Simulation summary

PBEsol gives Zn-site In (In_Zn) in Ag3La4Zn [#123] (1/4 substitution) an energy of substitution of -0.51 eV.
r²SCAN gives In-site Pb (Pb_In) in InPd7 [#225] (1/4 substitution) an energy of substitution of 0.73 eV.
r2SCAN+SOC predicts that Al-site Hf (Hf_Al) (site 2 of 2) in D022 Al3V (1/27 substitution) has an energy of substitution of 1.46 eV.
rVV10 predicts that Se-site P (P_Se) (6-fold site) in Sb2Se2Te [#160] (1/14 substitution) has an energy of substitution of 1.32 eV.
r²SCAN gives Cu-site Zn (Zn_Cu) in Cu4GaLa [#216] (1/16 substitution) an energy of substitution of 0.23 eV.
PBEsol gives Se-site Te (Te_Se) in PbSe2 [#205] (1/16 substitution) an energy of substitution of 0.23 eV.
PET-MAD-S 1.6 (machine-learned potential) gives Hg-site Cd (Cd_Hg) in Ag2HgSe2SnTe2 [#42] (1/4 substitution) an energy of substitution of -0.87 eV.
BEEF-vdW gives Ge-site Al (Al_Ge) in AuGeZr4 [#124] (1/4 substitution) (remark: doubtful: it includes the strain energy of another functional's geometry) an energy of substitution of 0.98 eV.
optB88-vdW gives Ti-site Hf (Hf_Ti) (14-fold site) in Sn7Ti10 [#162] (1/20 substitution) (remark: doubtful: it includes the strain energy of another functional's geometry) an energy of substitution of -0.04 eV.
PBEsol gives Nb substituting for Hf in MnHfF6 [Fm-3m] (1 in 4) an energy of substitution of 4.20 eV.
HSE06 gives S substituting for Se (next to 4 Zn) in CdZn3Se4 [P-4m2] (1 in 16) an energy of substitution of -0.10 eV.
SevenNet-l3i5+D3(BJ) (machine-learned potential) gives Sb-site Mn (Mn_Sb) (3-fold site) in AsS2Sb2 [#12] (1/12 substitution) an energy of substitution of 0.28 eV.
HSE06 gives Zn-site Hg (Hg_Zn) in ordered Cd0.5Zn0.5Te [#115] (1/8 substitution) an energy of substitution of 0.67 eV.
PET-OMat-S (machine-learned potential) predicts that Zn-site Cd (Cd_Zn) (site 2 of 2) in AuSr2Zn3 [#69] (1/18 substitution) has an energy of substitution of 0.00 eV.
vdW-DF3-opt2 predicts that Ge-site Sb (Sb_Ge) in GeLaSeY [#160] (1/7 substitution) (remark: doubtful: it includes the strain energy of another functional's geometry) has an energy of substitution of -0.78 eV.
HSE06 predicts that Ti-site W (W_Ti) in C11b PdTi2 (1/18 substitution) (remark: doubtful) has an energy of substitution of 1.21 eV.